First-principles data

We ran r2SCAN+rVV10 on Ba2AgAs [Fm-3m, #225] and found that its mean Bader basin volume (Ba) is 27.7 Å³, its mean Bader basin volume (Ag) is 32.5 Å³ and its mean Bader basin volume (As) is 38.8 Å³.
When CaIr4Ge2 [P42/mnm] is calculated with DFT-r2SCAN, the mean Bader basin volume (Ca) is 12.8 Å³, the mean Bader basin volume (Ir) is 18.7 Å³ and the mean Bader basin volume (Ge) is 14.2 Å³.
When YAu6In [C2/m, #12] is calculated with DFT-r2SCAN, the mean Bader basin volume (Y) is 13.5 Å³, the mean Bader basin volume (Au) is 20.6 Å³ and the mean Bader basin volume (In) is 15.9 Å³.
We ran r2SCAN+rVV10 on ZrTe2I2 [C2/m, #12] and found that its mean Bader basin volume (Zr) is 14.7 Å³, its mean Bader basin volume (Te) is 38.3 Å³ and its mean Bader basin volume (I) is 41.7 Å³.
We ran DFT-r2SCAN on BaSm2Ti3O10 [Cmcm, #63] and found that its mean Bader basin volume (Ba) is 24.9 Å³, its mean Bader basin volume (Sm) is 14.8 Å³, its mean Bader basin volume (Ti) is 6.9 Å³ and its mean Bader basin volume (O) is 13.2 Å³.
When FrSb2Se4 [P-1, #2] is calculated with r2SCAN+rVV10, the mean Bader basin volume (Fr) is 39.9 Å³, the mean Bader basin volume (Sb) is 25.3 Å³ and the mean Bader basin volume (Se) is 32.8 Å³.
When Ag6ClF7 [R3, #146] is calculated with DFT-r2SCAN, the mean Bader basin volume (Ag) is 17.5 Å³, the mean Bader basin volume (Cl) is 18.7 Å³ and the mean Bader basin volume (F) is 13.2 Å³.
We ran DFT-r2SCAN on corundum-type Mg4Ta2O9 [P-3c1] and found that its mean Bader basin volume (Mg) is 4.7 Å³, its mean Bader basin volume (Ta) is 9.2 Å³ and its mean Bader basin volume (O) is 13.8 Å³.
We ran DFT-r2SCAN on MgSeO4 [Cmce] and found that its mean Bader basin volume (Mg) is 5.0 Å³, its mean Bader basin volume (Se) is 7.8 Å³ and its mean Bader basin volume (O) is 14.4 Å³.
We ran DFT-r2SCAN on Na2Pd(NO3)4 [P21/c] and found that its mean Bader basin volume (Na) is 8.8 Å³, its mean Bader basin volume (Pd) is 16.1 Å³, its mean Bader basin volume (N) is 5.8 Å³ and its mean Bader basin volume (O) is 15.1 Å³.
We ran r2SCAN+rVV10 on La3Se2S [P-3m1, #164] and found that its mean Bader basin volume (La) is 23.2 Å³, its mean Bader basin volume (Se) is 32.4 Å³ and its mean Bader basin volume (S) is 28.3 Å³.
We ran DFT-r2SCAN on CaMgIn [I4/mmm] and found that its mean Bader basin volume (Ca) is 17.3 Å³, its mean Bader basin volume (Mg) is 11.2 Å³ and its mean Bader basin volume (In) is 56.4 Å³.
When ScHf3Zr2N6 [C2/m] is calculated with DFT-r2SCAN, the mean Bader basin volume (Sc) is 8.9 Å³, the mean Bader basin volume (Hf) is 10.9 Å³, the mean Bader basin volume (Zr) is 11.8 Å³ and the mean Bader basin volume (N) is 12.6 Å³.
We ran DFT-r2SCAN on LiMn3S6 [C2/m, #12] and found that its mean Bader basin volume (Li) is 3.7 Å³, its mean Bader basin volume (Mn) is 9.3 Å³ and its mean Bader basin volume (S) is 26.1 Å³.
We ran DFT-r2SCAN on Ce3ONSe2 [C2/m, #12] and found that its mean Bader basin volume (Ce) is 20.4 Å³, its mean Bader basin volume (O) is 14.6 Å³, its mean Bader basin volume (N) is 16.0 Å³ and its mean Bader basin volume (Se) is 33.8 Å³.
When Fr2LiEuAt6 [Fm-3m, #225] is calculated with r2SCAN+rVV10, the mean Bader basin volume (Fr) is 48.6 Å³, the mean Bader basin volume (Li) is 4.1 Å³, the mean Bader basin volume (Eu) is 20.3 Å³ and the mean Bader basin volume (At) is 57.7 Å³.
When In2Ga3Bi [C2/m, #12] is calculated with DFT-r2SCAN, the mean Bader basin volume (In) is 27.6 Å³, the mean Bader basin volume (Ga) is 21.2 Å³ and the mean Bader basin volume (Bi) is 34.9 Å³.
When Ir5ZnGa4 [P4/mmm, #123] is calculated with DFT-r2SCAN, the mean Bader basin volume (Ir) is 17.9 Å³, the mean Bader basin volume (Zn) is 9.7 Å³ and the mean Bader basin volume (Ga) is 9.6 Å³.
We ran r2SCAN+rVV10 on ScPSe4 [P-1] and found that its mean Bader basin volume (Sc) is 11.2 Å³, its mean Bader basin volume (P) is 14.5 Å³ and its mean Bader basin volume (Se) is 31.4 Å³.
When SrPu(BO3)2 [R-3, #148] is calculated with r2SCAN+U, the mean Bader basin volume (Sr) is 17.2 Å³, the mean Bader basin volume (Pu) is 16.2 Å³, the mean Bader basin volume (B) is 1.7 Å³ and the mean Bader basin volume (O) is 16.0 Å³.
When La2FeAl3 [P63/mmc] is calculated with DFT-r2SCAN, the mean Bader basin volume (La) is 23.3 Å³, the mean Bader basin volume (Fe) is 20.8 Å³ and the mean Bader basin volume (Al) is 20.8 Å³.
We ran r2SCAN+rVV10 on C22H16AgN2O8S8 [P-1] and found that its mean Bader basin volume (Ag) is 29.6 Å³, its mean Bader basin volume (C) is 8.8 Å³, its mean Bader basin volume (O) is 13.8 Å³, its mean Bader basin volume (N) is 22.6 Å³, its mean Bader basin volume (H) is 6.0 Å³ and its mean Bader basin volume (S) is 21.4 Å³.
When HfNiIrSn [F-43m, #216] is calculated with DFT-r2SCAN, the mean Bader basin volume (Hf) is 12.7 Å³, the mean Bader basin volume (Ni) is 13.6 Å³, the mean Bader basin volume (Ir) is 22.0 Å³ and the mean Bader basin volume (Sn) is 16.9 Å³.
We ran DFT-r2SCAN on Na6ZnSn2 [C2/m] and found that its mean Bader basin volume (Na) is 12.4 Å³, its mean Bader basin volume (Zn) is 35.6 Å³ and its mean Bader basin volume (Sn) is 71.1 Å³.
We ran r2SCAN+U on Ca2MnTa2O8 [C2/c] and found that its mean Bader basin volume (Ca) is 11.6 Å³, its mean Bader basin volume (Mn) is 10.6 Å³, its mean Bader basin volume (Ta) is 9.6 Å³ and its mean Bader basin volume (O) is 13.9 Å³.
When La2N2Se [C2/c, #15] is calculated with DFT-r2SCAN, the mean Bader basin volume (La) is 20.6 Å³, the mean Bader basin volume (N) is 13.3 Å³ and the mean Bader basin volume (Se) is 32.8 Å³.
When SrPdGe2 [R-3m, #166] is calculated with DFT-r2SCAN, the mean Bader basin volume (Sr) is 19.7 Å³, the mean Bader basin volume (Pd) is 22.0 Å³ and the mean Bader basin volume (Ge) is 23.1 Å³.
We ran DFT-r2SCAN on TmMoO4Cl [C2/m] and found that its mean Bader basin volume (Tm) is 12.3 Å³, its mean Bader basin volume (Mo) is 10.9 Å³, its mean Bader basin volume (O) is 15.6 Å³ and its mean Bader basin volume (Cl) is 29.9 Å³.
When Mg6Ni2Sn [Immm] is calculated with DFT-r2SCAN, the mean Bader basin volume (Mg) is 8.1 Å³, the mean Bader basin volume (Ni) is 37.0 Å³ and the mean Bader basin volume (Sn) is 49.0 Å³.
When Ca2Pd4AuSn3 [P-4m2, #115] is calculated with DFT-r2SCAN, the mean Bader basin volume (Ca) is 14.7 Å³, the mean Bader basin volume (Pd) is 22.9 Å³, the mean Bader basin volume (Au) is 23.9 Å³ and the mean Bader basin volume (Sn) is 23.4 Å³.
When Ti4AlGeC2 [P-6m2, #187] is calculated with DFT-r2SCAN, the mean Bader basin volume (Ti) is 9.7 Å³, the mean Bader basin volume (Al) is 22.5 Å³, the mean Bader basin volume (Ge) is 21.5 Å³ and the mean Bader basin volume (C) is 13.0 Å³.
When Ta6FeRu [I4/mmm, #139] is calculated with DFT-r2SCAN, the mean Bader basin volume (Ta) is 16.5 Å³, the mean Bader basin volume (Fe) is 14.4 Å³ and the mean Bader basin volume (Ru) is 19.5 Å³.